* Bi3 Sb2 (Cm): r2SCAN+rVV10 antimony 5p occupation number per atom 3.3, centroid of the occupied Sb 5p PDOS (E$_F$ = 0) -2.74 eV
* Ag1 Cr2 Ga1 O8 (P$\bar{3}$): DFT (r2SCAN) silver 4d occupation number per atom 9.9, barycentre of the filled part of the Ag 4d band referenced to the valence band edge E$_v$ -0.94 eV, gallium 4s occupation number per atom 0.4, barycentre of the filled part of the Ga 4s band referenced to the valence band edge E$_v$ -7.34 eV, gallium 4p occupation number per atom 0.7, barycentre of the filled part of the Ga 4p band referenced to the valence band edge E$_v$ -5.30 eV
* C$_8$H$_8$OS (P2$_1$/c): r2SCAN+rVV10 sulfur 3p occupation number per atom 3.8, barycentre of the filled part of the S 3p band referenced to the valence band edge E$_v$ -2.86 eV
* AgCuSe (C2/m): DFT (r2SCAN) silver 4d occupation number per atom 9.9, centroid of the occupied Ag 4d PDOS (E$_F$ = 0) -4.12 eV, copper 3d occupation number per atom 9.7, centroid of the occupied Cu 3d PDOS (E$_F$ = 0) -2.52 eV, selenium 4p occupation number per atom 4.8, centroid of the occupied Se 4p PDOS (E$_F$ = 0) -3.30 eV
* C$_6$H$_7$N$_3$O (C2/c): r2SCAN+rVV10 carbon 2p occupation number per atom 2.7, barycentre of the filled part of the C 2p band referenced to the valence band edge E$_v$ -5.25 eV, hydrogen 1s occupation number per atom 0.6, barycentre of the filled part of the H 1s band referenced to the valence band edge E$_v$ -6.41 eV, oxygen 2p occupation number per atom 4.7, barycentre of the filled part of the O 2p band referenced to the valence band edge E$_v$ -2.96 eV
* Al2 Ga5 (P4/mbm): DFT (r2SCAN) gallium 4s occupation number per atom 1.2, centroid of the occupied Ga 4s PDOS (E$_F$ = 0) -5.57 eV, gallium 4p occupation number per atom 1.9, centroid of the occupied Ga 4p PDOS (E$_F$ = 0) -4.07 eV, aluminum 3p occupation number per atom 1.8, centroid of the occupied Al 3p PDOS (E$_F$ = 0) -5.44 eV
* TiCu4Sn (F-43m): DFT (r2SCAN) titanium 3d occupation number per atom 3.0, centroid of the occupied Ti 3d PDOS (E$_F$ = 0) -1.66 eV, copper 3d occupation number per atom 9.8, centroid of the occupied Cu 3d PDOS (E$_F$ = 0) -3.52 eV, tin 5s occupation number per atom 1.4, centroid of the occupied Sn 5s PDOS (E$_F$ = 0) -8.48 eV
* FrK2CoO2 (I4/mmm): DFT (r2SCAN) potassium 3p occupation number per atom 5.9, barycentre of the filled part of the K 3p band referenced to the valence band edge E$_v$ -14.85 eV, cobalt 3d occupation number per atom 7.5, barycentre of the filled part of the Co 3d band referenced to the valence band edge E$_v$ -1.81 eV, oxygen 2p occupation number per atom 5.2, barycentre of the filled part of the O 2p band referenced to the valence band edge E$_v$ -3.55 eV
* CsMnNpCl6 (Imma): r2SCAN+U cesium 5p occupation number per atom 6.0, barycentre of the filled part of the Cs 5p band referenced to the valence band edge E$_v$ -8.42 eV, manganese 3d occupation number per atom 5.2, barycentre of the filled part of the Mn 3d band referenced to the valence band edge E$_v$ -3.63 eV, neptunium 6d occupation number per atom 1.6, neptunium 5f occupation number per atom 4.2
* Al1 Ga1 N2 (Pmc2$_1$): DFT (r2SCAN) nitrogen 2p occupation number per atom 4.4, barycentre of the filled part of the N 2p band referenced to the valence band edge E$_v$ -2.48 eV
* Ba1 Pd2 Sb1 Sn1 (P4/nmm): DFT (r2SCAN) barium 5p occupation number per atom 6.0, centroid of the occupied Ba 5p PDOS (E$_F$ = 0) -13.62 eV, palladium 4d occupation number per atom 9.4, centroid of the occupied Pd 4d PDOS (E$_F$ = 0) -3.18 eV, tin 5s occupation number per atom 1.5, centroid of the occupied Sn 5s PDOS (E$_F$ = 0) -7.49 eV
* As1 Ge1 La1 Ru2 (I4mm): DFT (r2SCAN) arsenic 4p occupation number per atom 3.3, centroid of the occupied As 4p PDOS (E$_F$ = 0) -4.53 eV
* N2 Pr4 Te3 (Pnma): r2SCAN+rVV10 tellurium 5p occupation number per atom 4.6, barycentre of the filled part of the Te 5p band referenced to the valence band edge E$_v$ -2.39 eV
* Pb1 Tl8 (I4/mmm): DFT (r2SCAN) lead 6p occupation number per atom 2.1, centroid of the occupied Pb 6p PDOS (E$_F$ = 0) -2.39 eV
* Ni2RuIr (I-4m2): DFT (r2SCAN) nickel 3d occupation number per atom 8.8, centroid of the occupied Ni 3d PDOS (E$_F$ = 0) -2.09 eV, ruthenium 4d occupation number per atom 7.3, centroid of the occupied Ru 4d PDOS (E$_F$ = 0) -3.32 eV, iridium 5d occupation number per atom 7.9, centroid of the occupied Ir 5d PDOS (E$_F$ = 0) -3.90 eV
* Ga1 Nb2 Ti3 (P$\bar{3}$m1): DFT (r2SCAN) titanium 3d occupation number per atom 2.8, centroid of the occupied Ti 3d PDOS (E$_F$ = 0) -1.24 eV, niobium 4d occupation number per atom 4.5, centroid of the occupied Nb 4d PDOS (E$_F$ = 0) -1.42 eV, gallium 4s occupation number per atom 1.2, centroid of the occupied Ga 4s PDOS (E$_F$ = 0) -6.80 eV
* In1 S8 Ta5 (C2/m): DFT (r2SCAN) indium 5s occupation number per atom 1.7, centroid of the occupied In 5s PDOS (E$_F$ = 0) -4.12 eV, indium 5p occupation number per atom 1.0, tantalum 5d occupation number per atom 4.0, centroid of the occupied Ta 5d PDOS (E$_F$ = 0) -3.81 eV, sulfur 3p occupation number per atom 4.5
* Mn1 Mo1 O6 W1 (Pc): r2SCAN+U manganese 3d occupation number per atom 5.1, barycentre of the filled part of the Mn 3d band referenced to the valence band edge E$_v$ -2.52 eV, tungsten 5d occupation number per atom 3.0, barycentre of the filled part of the W 5d band referenced to the valence band edge E$_v$ -5.79 eV, molybdenum 4d occupation number per atom 3.7, barycentre of the filled part of the Mo 4d band referenced to the valence band edge E$_v$ -3.93 eV
* Ge3 La2 Pd1 (Pmm2): DFT (r2SCAN) lanthanum 5d occupation number per atom 2.0, centroid of the occupied La 5d PDOS (E$_F$ = 0) -2.42 eV, lanthanum 4f occupation number per atom 0.2, centroid of the occupied La 4f PDOS (E$_F$ = 0) -1.77 eV, palladium 4d occupation number per atom 9.3, centroid of the occupied Pd 4d PDOS (E$_F$ = 0) -3.49 eV
* Pt1 Sc1 Zn2 (Fm$\bar{3}$m): DFT (r2SCAN) scandium 3d occupation number per atom 2.3, centroid of the occupied Sc 3d PDOS (E$_F$ = 0) -2.14 eV, platinum 5d occupation number per atom 9.2, centroid of the occupied Pt 5d PDOS (E$_F$ = 0) -3.43 eV, zinc 3d occupation number per atom 9.9, centroid of the occupied Zn 3d PDOS (E$_F$ = 0) -7.41 eV
* Cr2 Na3 Pd1 Se6 (C2/m): DFT (r2SCAN) palladium 4d occupation number per atom 8.8, barycentre of the filled part of the Pd 4d band referenced to the valence band edge E$_v$ -3.57 eV, chromium 3d occupation number per atom 4.7, barycentre of the filled part of the Cr 3d band referenced to the valence band edge E$_v$ -2.58 eV, selenium 4p occupation number per atom 4.8, barycentre of the filled part of the Se 4p band referenced to the valence band edge E$_v$ -3.14 eV
* TiCoRuAl (F-43m): DFT (r2SCAN) titanium 3d occupation number per atom 2.8, barycentre of the filled part of the Ti 3d band referenced to the valence band edge E$_v$ -2.62 eV, cobalt 3d occupation number per atom 7.9, barycentre of the filled part of the Co 3d band referenced to the valence band edge E$_v$ -2.00 eV, ruthenium 4d occupation number per atom 7.5, barycentre of the filled part of the Ru 4d band referenced to the valence band edge E$_v$ -2.86 eV
* Bi2 Mo1 Ti8 (C2/m): DFT (r2SCAN) titanium 3d occupation number per atom 3.0, centroid of the occupied Ti 3d PDOS (E$_F$ = 0) -1.39 eV, molybdenum 4d occupation number per atom 5.5, centroid of the occupied Mo 4d PDOS (E$_F$ = 0) -2.14 eV, bismuth 6s occupation number per atom 1.6, centroid of the occupied Bi 6s PDOS (E$_F$ = 0) -12.02 eV
* Zr8Co2RhCu (C222): DFT (r2SCAN) copper 3d occupation number per atom 9.6, centroid of the occupied Cu 3d PDOS (E$_F$ = 0) -3.82 eV